Computed values

| Compound | Space group | System | Method | Result |
|---|---|---|---|---|
| monoclinic NaPuO5As | C2/c, no. 15 | - | r2SCAN+U | ΔH_f -2.40 eV per atom |
| tetragonal InNb3Ti4 | P4/mmm, no. 123 | - | r²SCAN | L* value 80; CIE 1976 a* coordinate 2; yellowness (b*) 8; chroma C* 8 |
| monoclinic Bi2CeLi3S6 | C2/m, no. 12 | - | r²SCAN | electron effective mass m_e* at 2° from a 1.1 m_e; electron effective mass along [010] 1.5 m_e; m_e* at 2° from the ab-plane normal 1.9 m_e |
| Y2Sn | Pnma | - | r²SCAN | average interband contribution to Im(ε) in the 800–2500 nm range 29 |
| triclinic Rh5RuTa4 | P-1, no. 2 | 99Ru Mössbauer spectrum | r²SCAN | Ru Mössbauer shift δ (w.r.t. Ru metal) 0.01 mm/s; Ru quadrupole coupling constant 0.28 mm/s; Ru-site V_zz 3.61 ×10²¹ V/m²; η of the EFG at Ru 0.88 |
| trigonal Pd2Ba5O9 | P321, no. 150 | - | r²SCAN | nearest-neighbour Pd–O distance 2.00 Å; nearest-neighbour Ba–O distance 2.58 Å |
| monoclinic RbCs5F6 | C2/m, no. 12 | - | r²SCAN | mean Bader charge on cesium atoms 0.89 e; mean Bader charge on rubidium atoms 0.89 e; mean Bader charge on fluorine atoms -0.89 e |
| trigonal La3OS2 | P-3m1, no. 164 | - | r²SCAN | average QTAIM atomic volume of La 22.2 Å3; average QTAIM atomic volume of O 14.5 Å3; average QTAIM atomic volume of S 26.8 Å3 |
| orthorhombic Pt5RhFe6 | Immm, no. 71 | - | r²SCAN | Fe-projected spin moment magnitude from a calculation with spin-orbit coupling 3.29 μ_B; Rh-projected spin moment magnitude from a calculation with spin-orbit coupling 0.79 μ_B; Pt-projected spin moment magnitude from a calculation with spin-orbit coupling 0.41 μ_B; total spin mag. moment incl. SO coupling 21.78 μB per formula unit |
| monoclinic Bi2Y6Sb3Te | C2/m, no. 12 | - | r2SCAN+rVV10 | E_F-referenced center of mass of the occupied Sb 5s partial DOS -9.69 eV; number of electrons in occupied 5p states per Sb atom 3.9; E_F-referenced center of mass of the occupied Sb 5p partial DOS -2.82 eV; number of electrons in occupied 5s states per Te atom 1.7; E_F-referenced center of mass of the occupied Te 5s partial DOS -12.50 eV; number of electrons in occupied 5p states per Te atom 4.6 |
| orthorhombic AgLa5Te4 | Immm, no. 71 | - | r2SCAN+rVV10 | small-sphere absorption in water over the 400–700 nm range 19 μm²/μm³; small-sphere absorption in water over the 700–1350 nm range 16 μm²/μm³ |
| La3Zn2Sn | P-3m1 | - | r²SCAN | nearest-neighbour La–Zn distance 3.11 Å; nearest-neighbour La–Sn distance 3.31 Å |
| trigonal Sn3Ag8La | P3m1, no. 156 | - | r²SCAN | real permittivity ε′ at 633 nm -19; imaginary part of the dielectric function at 633 nm 23 |
| trigonal WSnPbO6 | P-31c, no. 163 | - | r2SCAN + SOC | SOC-induced valence-band spin splitting 0.00 meV; linear-in-k valence-band spin-splitting parameter 0.00 eV Å; conduction band spin-splitting energy 0.00 meV; spin-splitting coefficient α_CB 0.00 eV Å |
| tetragonal Ga2Ba4Te2S5 | P4/mbm, no. 127 | - | HSE06 | calculated bandgap 2.92 eV |
| MnRhGe | Pnma | - | r²SCAN | g(E_F) 0.26 per eV per atom |